Computed values

Within transition-state theory on optB88-vdW//r2SCAN+rVV10, the reaction Hhfac → C5HF6O2* + H* (by C-H scission; Hhfac = hexafluoroacetylacetone (enol)) on bare Cu(111) slab (0.88 nm² cell, gas at 10 Pa) (remark: r2SCAN+rVV10 missed its lab check on sticking probabilities; assumes that the H is carried off; with estimated vibrations) is found to have a log10 of the net rate per site in s⁻¹, ignoring competing reactions (150 °C) of -11.6, a log10 of the net rate per site in s⁻¹, ignoring competing reactions (250 °C) of -9.5, a log10 of the net rate per site in s⁻¹, ignoring competing reactions (350 °C) of -7.9 and a log10 of the net rate per site in s⁻¹, ignoring competing reactions (450 °C) of -6.8.
Within RPBE at r2SCAN's lattice, the carbon interstitial next to the fluorine interstitial (C(i)–F(i)) in diamond cubic Si (charge 0, Cs symmetry, local vibrational mode: the 3rd highest of 3, mainly a stretch of Si-F) is found to have a harmonic wavenumber (64-site cell, one k-point) of 663 cm-1.
An O atom (bonded to 2 Ga and 1 Zn; 2.72 Å from the defect) at interstitial H (charge +1; as a hydroxyl; nearest metals Zn at 2.5 Å, Ga at 2.7 Å, In at 2.8 Å, Zn at 2.9 Å and Zn at 3.0 Å) in a-InGaZnO4 (low density, 5.53 g/cc) was studied in HSE06 on r2SCAN geometries (remark: such values missed their lab check; a learned potential made the glass), where its quadrupole coupling C_Q of ¹⁷O equals 5.73 MHz.
Within DD-RSH-CAM, a scandium atom occupying a silicon lattice site (Sc(Si)) in beta-Si3N4 (remark: less sure for a partly filled d or f shell; a lower state may be missing; the carriers may be the host's own; a charge may not be stable; this method missed its lab check) is found to have a transition level above valence band (+1/0) of 0.34 eV, a transition level below conduction band (+1/0) of 6.54 eV, a transition level above valence band (-1/-3) of 6.49 eV and a transition level below conduction band (-1/-3) of 0.39 eV.
C trapped at a vacancy of Cu in CuAl2 (space group I4/mcm) (C next to 5 Al) was studied in r2SCAN+rVV10 on rescaled r2SCAN geometries (remark: not checked against measurements), where its binding energy of interstitial C to the vacancy (positive if they attract, without zero-point energy) equals 0.41 eV and its binding energy of interstitial C to the vacancy (positive if they attract, with zero-point energy from r2SCAN) equals 0.41 eV.
The reaction Mg-O + H2O → Mg-OH + H-O of one molecule with one Mg-O bond in amorphous MgSiO3 (at one 1.91 Å bond picked for a low transition state, with the attacked Mg bonded to 5 O, and the leaving O to 1 Si and 2 Mg at angles of 88° and 170° to the bond) was studied in r2SCAN+rVV10 (remark: barely checked against measurements; a learned potential made the glass; other bonds change too; probably about 0.2 eV too low, to judge by coupled cluster on molecules; the search is unsure in glasses with a metal; includes the molecule's move from another atom, where it may react more easily; the attacked bond doesn't fully break), where its activation barrier (from the molecule's lowest state beside the bond) equals 0.58 eV.
Within ωB97M-V//ωB97X-D3(BJ), gaseous Rh(dmae)2⁺ (singlet, cation of: bis(2-dimethylaminoethoxo)rhodium) is found to have an electronic energy of the triplet relative to the singlet of 0.15 eV.
Within LAK on r2SCAN geometries, a Ga atom (neighbours O at 1.86, 1.87, 1.91 and 2.11 Å; nearest metal Ga at 2.65 Å; 4.86 Å from the defect) at an O vacancy holding one H (charge 0; as H on metal; the missing O was bonded to 2 Ga and 2 Zn; nearest metals Zn at 1.7 Å, Ga at 2.1 Å, Zn at 2.4 Å, Ga at 2.5 Å and Ga at 3.5 Å) in amorphous Ga-Zn oxide (Ga:Zn = 2:1) (remark: a learned potential made the glass; this form is never the stable one in HSE06) is found to have a net s spin on the atom (in its PAW sphere) of 0.042 electrons, a net p spin on the atom (in its PAW sphere) of 0.030 electrons and a net d spin on the atom (in its PAW sphere) of 0.013 electrons.
one Pt atom replacing one Si atom 4.4 Å under the Si-terminated (112) face of MoSi2 in its tetragonal form was studied in r2SCAN+rVV10 on rescaled rev-vdW-DF2 geometries (remark: the same calculation in rev-vdW-DF2 missed its lab check on pure metals), where its substitution energy (Pt taken from solid Pt, Si returned to solid Si) equals 2.36 eV.
Within rev-vdW-DF2, an ordered monolayer of the thiol C6H6S (R-SH → RS* + H*, R = phenyl, H* on a surface anion) on bare monoclinic HfO2(-111) (4.58 molecules per nm², 2 per cell) (remark: protons moved, so the layer isn't quite the equation's product) is found to have a mean number of bonds to the surface of 1 per molecule and a mean bond length from the molecule's S to the surface's Hf of 2.69 Å.
A Zn atom (bonded to 4 O; 2.28 Å from the defect) at interstitial H (charge -1; as a hydroxyl; nearest metals Zn at 2.3 Å, Ga at 2.3 Å, Zn at 2.6 Å, Zn at 2.7 Å and In at 2.7 Å) in non-crystalline In–Ga–Zn oxide with [In]:[Ga]:[Zn] = 4:2:3 was studied in LAK on r2SCAN geometries (remark: such values missed their lab check; a learned potential made the glass; metals trap two of the electrons, and in HSE06 such forms are almost never as stable as charge +1), where its quadrupole coupling C_Q of ⁶⁷Zn equals 31.7 MHz.
Within RPBE//rev-vdW-DF2, the reaction NiCp(NO)* → Ni(cyclo[CCHCHCHCH])(NO)* + H* on Ni(111) is found to have an activation barrier from the adsorbed reactant of 1.11 eV and an energy of the transition state relative to the gas-phase reactant of 0.55 eV.
An O atom (bonded to 3 In and 1 Ga; 3.01 Å from the defect) at interstitial H (charge +1; as a hydroxyl; nearest metals Ga at 2.4 Å, In at 2.6 Å, In at 2.6 Å, In at 2.9 Å and In at 3.2 Å) in amorphous InGaO_x (In/Ga = 1/1) was studied in r2SCAN (remark: not checked against measurements; a learned potential made the glass; without the cell's charged background, about 0.2 eV higher per unit of positive charge; with the core hole its sign may differ), where its initial-state O 1s binding-energy shift (relative to its element's mean in the defect-free film) equals 0.02 eV and its initial-state O 1s binding-energy shift (relative to the same atom without the defect) equals 0.09 eV.
perovskite-type PbTiO3 ((001) film at +2% biaxial strain, space group Amm2) was studied in PBEsol (remark: not checked against measurements), where its lowest zone-center optical phonon (20-atom cell, no LO-TO splitting) equals 38 cm-1 and its highest zone-center optical phonon (20-atom cell, no LO-TO splitting) equals 784 cm-1.
An ordered monolayer of the alkyne C8H6 (R-C≡CH → RCC* + ½ H2, R = phenyl) on unmodified molybdenum (110) (3.58 molecules per nm², 1 per cell) was studied in r2SCAN+rVV10 on rev-vdW-DF2 geometries (remark: this kind of calculation missed its lab check; such changes were mostly too negative), where its change in work function on coating equals -0.76 eV.
Within HSE06 (partly with r2SCAN force constants) + T-matrix and Boltzmann transport, interstitial H in rutile SnO2 (space group P42/mnm) (charge +1, no free-carrier scattering, 1e20 defects/cm³, averaged over directions) (remark: the same calculation in r2SCAN missed its lab check on dopants that give free carriers; the defect's scattering is probably a little low) is found to have a lattice thermal conductivity at 200 K of 68.1 W/(m K), a lattice thermal conductivity at 400 K of 30.9 W/(m K) and a lattice thermal conductivity at 600 K of 19.9 W/(m K).
A C atom (in C8H10O2Ru; bonded to 3 H and C; one of 2 alike) of the adsorbed product of the step Ru(dmbd)(CO)3 → Ru(dmbd)(CO)2* + CO (dmbd = 2,3-dimethylbutadiene) on hydroxylated α-Al2O3(0001) surface with 15.3 bridging OH groups per nm² (coverage 0.73 per nm²) was studied in HSE06 ΔSCF on r2SCAN+rVV10 geometries (remark: its lab check passed, but had no case like this; the product may have lower forms), where its core-level C 1s binding energy (from the vacuum level of the adsorbate-free surface, calibrated to one measured line) equals 289.85 eV.
Within r2SCAN+rVV10, the reaction O-H* + MoO2Cl2 → O-MoO2Cl* + HCl at a full inhibitor layer of pinacolborane (bound by HBpin + H* → BC6H12O2* + H2; 2.8 per nm²), less one molecule per cell, on amorphous SiO2 with 4.1 OH/nm² (1.45 nm² cell) (remark: not checked against measurements; one patch of a glass that a learned potential made; the slab has a lower form) is found to have a transition-state energy (relative to the separated reactants) of 0.02 eV, an activation barrier (from the adsorbed state) of 0.66 eV, a reaction energy (from the separated reactants to the adsorbed products) of -0.21 eV and a reaction energy (from the separated reactants to the separated products) of 0.18 eV.
Within rev-vdW-DF2, cyclo[CH(CH3)CH2CH2CH2CH2] adsorbed on Sc/Si-terminated ScSi(010) (axes c < a < b) is found to have a shortest bond from adsorbate C to surface Sc of 2.76 Å, a shortest bond from adsorbate H to surface Sc of 2.28 Å and a longest C-C bond length within the adsorbate of 1.56 Å.
the aqueous cleavage of the Si-O bond of Si(OSi(OH)3)(OH)2-OSi(OH)3 (a cluster model of SiO2) by HF (3 further explicit waters, etchant at 1 mol/L, associative path) was studied in r2SCAN-D4/SMD//B3LYP-D4 (remark: this method missed its lab check; the change with temperature is unreliable), where its log10 of the Eyring rate per bond in s⁻¹ (80 °C, 1 mol/L of etchant) equals 4.9.
Within r2SCAN+rVV10, Al(CH3)3 adsorbed on the bare Re(0001) surface (coverage 0.95 per nm², intact) is found to have a work function change on adsorption of -0.85 eV.
HfMo2 (space group Fd-3m) was studied in r2SCAN (remark: not checked against measurements), where its electron-phonon coupling constant λ equals 0.277, its transport electron-phonon coupling constant λ_tr equals 0.285 and its logarithmic average phonon energy ω_log equals 18.5 meV.
Within r2SCAN on PBEsol geometries, Ir65O35 in the amorphous state (melt-quenched) (remark: its elements have begun to separate, so it may depend on the cell's size; a learned potential made the glass) is found to have a density of states at the Fermi level of 0.78 states/(eV atom).
the gas-phase ion-pair formation e⁻ + tBuBr → tBu⁺ + Br⁻ + e⁻ (parent molecule: tert-butyl bromide) was studied in PBE0-D3(BJ)//ωB97X-D3(BJ) (remark: not checked against measurements), where its thermochemical threshold energy at 0 K equals 6.33 eV.